{"compound": "a-InGaZnO (In:Ga:Zn = 10:1:1)", "system": "O atom (bonded to 4 In; 3.34 Å from the defect) at interstitial H (charge -1; as a hydroxyl; nearest metals In at 2.6 Å, In at 2.6 Å, In at 2.8 Å, In at 2.9 Å and Zn at 2.9 Å)", "method": "HSE06 on r2SCAN geometries", "remark": "such values missed their lab check; a learned potential made the glass; metals trap two of the electrons, and in HSE06 such forms are almost never as stable as charge +1; includes a lasting rearrangement of the glass", "quadrupole coupling C_Q of ¹⁷O [MHz]": 3.15}
{"compound": "amorphous GaZnO_x (Ga/Zn = 1/1)", "system": "O atom (bonded to 1 Ga and 2 Zn; 2.74 Å from the defect) at an O vacancy (charge 0; the missing O was bonded to 1 Ga and 2 Zn; nearest metals Ga at 1.5 Å, Zn at 1.6 Å, Zn at 1.8 Å, Zn at 2.9 Å and Zn at 3.8 Å)", "method": "HSE06 on r2SCAN geometries", "remark": "such values missed their lab check; a learned potential made the glass", "quadrupole coupling C_Q of ¹⁷O [MHz]": 5.13}
{"compound": "a-InGaZnO (In:Ga:Zn = 2:3:1)", "system": "O atom (bonded to 2 Ga and 2 Zn; 3.75 Å from the defect) at interstitial H (charge +1; as a hydroxyl; nearest metals Zn at 2.3 Å, Ga at 2.6 Å, In at 2.6 Å, In at 2.7 Å and Ga at 2.9 Å)", "method": "LAK on r2SCAN geometries", "remark": "such values missed their lab check; a learned potential made the glass", "quadrupole coupling C_Q of ¹⁷O [MHz]": -2.65}
{"compound": "amorphous InGaO_x (In/Ga = 1/5)", "system": "O atom (bonded to 3 Ga; 3.75 Å from the defect) at interstitial H (charge +1; as a hydroxyl; nearest metals Ga at 2.5 Å, In at 2.6 Å, Ga at 2.6 Å, In at 2.6 Å and Ga at 2.7 Å)", "method": "r²SCAN", "remark": "such values missed their lab check; a learned potential made the glass", "quadrupole coupling C_Q of ¹⁷O [MHz]": 4.37, "field-gradient asymmetry η": 0.64}
{"compound": "amorphous GaZnO_x (Ga/Zn = 2/1)", "system": "O atom (bonded to 2 Ga and 1 Zn at 1.88 to 2.03 Å), quenched structure 3, no defects", "method": "r2SCAN with semicore states", "remark": "such values missed their lab check; a learned potential made the glass", "quadrupole coupling C_Q of ¹⁷O [MHz]": 5.67}
{"compound": "a-InGaZnO (In:Ga:Zn = 3:2:1)", "system": "O atom (bonded to 2 Ga and 1 Zn; 3.34 Å from the defect) at interstitial H (charge -1; as a hydroxyl; nearest metals In at 2.4 Å, Zn at 2.4 Å, In at 2.5 Å, Ga at 2.6 Å and In at 3.1 Å)", "method": "LAK on r2SCAN geometries", "remark": "such values missed their lab check; a learned potential made the glass; metals trap two of the electrons, and in HSE06 such forms are almost never as stable as charge +1", "quadrupole coupling C_Q of ¹⁷O [MHz]": 4.58}
{"compound": "amorphous InGaO_x (In/Ga = 2/1)", "system": "O atom (bonded to 1 In and 2 Ga; to 2 In and 1 Ga without the defect; 2.70 Å from the defect) at interstitial H (charge -1; as a hydroxyl; nearest metals In at 2.6 Å, In at 2.6 Å, Ga at 2.8 Å, Ga at 2.9 Å and In at 2.9 Å)", "method": "LAK on r2SCAN geometries", "remark": "such values missed their lab check; a learned potential made the glass; it may ionize in a larger cell; metals trap two of the electrons, and in HSE06 such forms are almost never as stable as charge +1; includes a lasting rearrangement of the glass", "quadrupole coupling C_Q of ¹⁷O [MHz]": 6.35}
{"compound": "amorphous InGaO_x (In/Ga = 3/1)", "system": "O atom (bonded to 3 In and 1 Ga; 3.84 Å from the defect) at interstitial H (charge -1; as a hydroxyl; nearest metals In at 2.4 Å, In at 2.6 Å, In at 2.8 Å, In at 2.8 Å and In at 3.5 Å)", "method": "HSE06 on r2SCAN geometries", "remark": "such values missed their lab check; a learned potential made the glass; it may ionize in a larger cell; metals trap two of the electrons, and in HSE06 such forms are almost never as stable as charge +1; includes a lasting rearrangement of the glass", "quadrupole coupling C_Q of ¹⁷O [MHz]": 2.14}
{"compound": "amorphous GaZnO_x (Ga/Zn = 1/5)", "system": "O atom (bonded to 4 Zn; 3.02 Å from the defect) at an O vacancy holding one H (charge -1; as H on metal; the missing O was bonded to 5 Zn; nearest metals Zn at 2.0 Å, Zn at 2.0 Å, Zn at 2.2 Å, Zn at 2.4 Å and Zn at 2.5 Å)", "method": "LAK on r2SCAN geometries", "remark": "such values missed their lab check; a learned potential made the glass; it may ionize in a larger cell; metals trap two of the electrons, and in HSE06 such forms are almost never as stable as charge +1", "quadrupole coupling C_Q of ¹⁷O [MHz]": -0.60}
{"compound": "amorphous GaZnO_x (Ga/Zn = 1/2)", "system": "O atom (bonded to 2 Ga and 2 Zn; 3.70 Å from the defect) at an O vacancy (charge +2; the missing O was bonded to 1 Ga and 3 Zn; nearest metals Ga at 1.8 Å, Zn at 2.2 Å, Zn at 2.3 Å, Zn at 2.3 Å and Zn at 3.1 Å)", "method": "LAK on r2SCAN geometries", "remark": "such values missed their lab check; a learned potential made the glass", "quadrupole coupling C_Q of ¹⁷O [MHz]": 1.31}
{"compound": "amorphous In-Zn oxide (In:Zn = 1:3)", "system": "O atom (bonded to 1 In and 3 Zn at 1.98 to 2.27 Å), defect-free, quenched sample 5", "method": "r2SCAN with semicore states", "remark": "such values missed their lab check; a learned potential made the glass", "quadrupole coupling C_Q of ¹⁷O [MHz]": -2.22}
{"compound": "amorphous InGaO_x (In/Ga = 1/2)", "system": "O atom (bonded to 2 In and 1 Ga at 1.80 to 2.22 Å), quenched structure 3, no defects", "method": "LAK on r2SCAN geometries", "remark": "such values missed their lab check; a learned potential made the glass; the sign means little, as η is near 1", "quadrupole coupling C_Q of ¹⁷O [MHz]": -3.58}
{"compound": "amorphous In-Zn oxide (In:Zn = 2:1)", "system": "O atom (bonded to 3 In and 1 Zn; 2.70 Å from the defect) at an O vacancy holding two H (charge 0; as two H on metals; the missing O was bonded to 4 In; nearest metals In at 1.7 Å, In at 2.4 Å, In at 2.4 Å, In at 2.8 Å and Zn at 3.7 Å)", "method": "LAK on r2SCAN geometries", "remark": "such values missed their lab check; a learned potential made the glass; includes a lasting rearrangement of the glass; the sign means little, as η is near 1", "quadrupole coupling C_Q of ¹⁷O [MHz]": -1.88}
{"compound": "amorphous InZnO_x (In/Zn = 1/2)", "system": "O atom (bonded to 1 In and 2 Zn; to 1 In and 3 Zn without the defect; 2.98 Å from the defect) at interstitial H (charge -1; as a hydroxyl; nearest metals Zn at 2.5 Å, Zn at 2.7 Å, In at 2.8 Å, Zn at 2.8 Å and In at 3.1 Å)", "method": "HSE06 on r2SCAN geometries", "remark": "such values missed their lab check; a learned potential made the glass; it may ionize in a larger cell; metals trap two of the electrons, and in HSE06 such forms are almost never as stable as charge +1; includes a lasting rearrangement of the glass", "quadrupole coupling C_Q of ¹⁷O [MHz]": -1.52}
{"compound": "a-InGaZnO (In:Ga:Zn = 1:3:6)", "system": "O atom (bonded to 1 In, 1 Ga and 1 Zn at 1.82 to 2.12 Å) (the lower in coupling of 2 such), quenched structure 8, no defects", "method": "LAK on r2SCAN geometries", "remark": "such values missed their lab check; a learned potential made the glass", "quadrupole coupling C_Q of ¹⁷O [MHz]": -4.21}
{"compound": "amorphous Ga-Zn oxide (Ga:Zn = 5:1)", "system": "O atom (bonded to 3 Ga; 3.42 Å from the defect) at an O vacancy (charge +2; the missing O was bonded to 3 Ga; nearest metals Ga at 2.0 Å, Ga at 2.2 Å, Ga at 2.2 Å, Ga at 3.1 Å and Ga at 3.6 Å)", "method": "r²SCAN", "remark": "such values missed their lab check; a learned potential made the glass", "quadrupole coupling C_Q of ¹⁷O [MHz]": 4.83, "field-gradient asymmetry η": 0.19}
{"compound": "a-InGaZnO (In:Ga:Zn = 1:2:1)", "system": "O atom (bonded to 1 In, 1 Ga and 1 Zn; 2.84 Å from the defect) at an O vacancy holding one H (charge -1; as H on metal; the missing O was bonded to 1 In, 1 Ga and 1 Zn; nearest metals Zn at 1.7 Å, Ga at 1.9 Å, In at 2.6 Å, Ga at 3.0 Å and Ga at 3.4 Å)", "method": "LAK on r2SCAN geometries", "remark": "such values missed their lab check; a learned potential made the glass; it may ionize in a larger cell; metals trap two of the electrons, and in HSE06 such forms are almost never as stable as charge +1", "quadrupole coupling C_Q of ¹⁷O [MHz]": 5.38}
{"compound": "a-InGaZnO (In:Ga:Zn = 3:1:1)", "system": "O atom (bonded to 3 In and 1 Zn; 3.87 Å from the defect) at an O vacancy (charge 0; the missing O was bonded to 4 In; nearest metals In at 1.9 Å, In at 2.3 Å, In at 2.6 Å, In at 2.6 Å and In at 2.8 Å)", "method": "r²SCAN", "remark": "such values missed their lab check; a learned potential made the glass; it may ionize in a larger cell", "quadrupole coupling C_Q of ¹⁷O [MHz]": 3.60, "field-gradient asymmetry η": 0.60}
{"compound": "amorphous InZnO_x (In/Zn = 1/5)", "system": "O atom (bonded to 2 In and 2 Zn; 3.45 Å from the defect) at an O vacancy with one H 2.2 Å away (charge -1; as H on metal; the missing O was bonded to 4 Zn; the metals nearest to the vacant site are Zn at 1.6 Å, Zn at 1.6 Å, Zn at 1.9 Å, Zn at 2.3 Å and Zn at 3.4 Å)", "method": "HSE06 on r2SCAN geometries", "remark": "such values missed their lab check; a learned potential made the glass; it may ionize in a larger cell; metals trap two of the electrons, and in HSE06 such forms are almost never as stable as charge +1", "quadrupole coupling C_Q of ¹⁷O [MHz]": 2.27}
{"compound": "amorphous InGaZnO4", "system": "O atom (bonded to 1 In, 2 Ga and 1 Zn; to 3 In and 1 Ga without the defect; 1.86 Å from the defect) at an O vacancy with one H 3.4 Å away (charge -1; as H on metal; the missing O was bonded to 3 In and 1 Ga; the metals nearest to the vacant site are Ga at 1.5 Å, Zn at 1.9 Å, Ga at 2.2 Å, Zn at 3.2 Å and Ga at 3.3 Å)", "method": "r²SCAN", "remark": "such values missed their lab check; a learned potential made the glass; metals trap two of the electrons, and in HSE06 such forms are almost never as stable as charge +1", "quadrupole coupling C_Q of ¹⁷O [MHz]": 4.18, "field-gradient asymmetry η": 0.29}
{"compound": "a-InGaZnO (In:Ga:Zn = 1:1:2)", "system": "O atom (bonded to 1 In, 1 Ga and 1 Zn at 1.85 to 2.10 Å) (the higher in coupling of 2 such), quenched structure 7, no defects", "method": "LAK on r2SCAN geometries", "remark": "such values missed their lab check; a learned potential made the glass", "quadrupole coupling C_Q of ¹⁷O [MHz]": 4.93}
{"compound": "amorphous Ga2O3", "system": "O atom (bonded to 3 Ga; 2.56 Å from the defect) at an O vacancy (charge 0; the missing O was bonded to 4 Ga; nearest metals Ga at 2.0 Å, Ga at 2.1 Å, Ga at 2.3 Å, Ga at 2.3 Å and Ga at 3.1 Å)", "method": "HSE06 on r2SCAN geometries", "remark": "such values missed their lab check; a learned potential made the glass", "quadrupole coupling C_Q of ¹⁷O [MHz]": 5.60}
{"compound": "amorphous In-Ga-Zn oxide (In:Ga:Zn = 1:4:1)", "system": "O atom (bonded to 1 In and 2 Ga; 2.96 Å from the defect) at an O vacancy holding one H (charge +1; as H on metal; the missing O was bonded to 2 Ga and 1 Zn; nearest metals Ga at 1.9 Å, Ga at 1.9 Å, Zn at 2.3 Å, Zn at 3.6 Å and Zn at 3.7 Å)", "method": "HSE06 on r2SCAN geometries", "remark": "such values missed their lab check; a learned potential made the glass", "quadrupole coupling C_Q of ¹⁷O [MHz]": 5.57}
{"compound": "glassy In2O3", "system": "O atom (bonded to 4 In at 2.17 to 2.32 Å), quenched structure 5, no defects", "method": "LAK on r2SCAN geometries", "remark": "such values missed their lab check; a learned potential made the glass", "quadrupole coupling C_Q of ¹⁷O [MHz]": 1.78}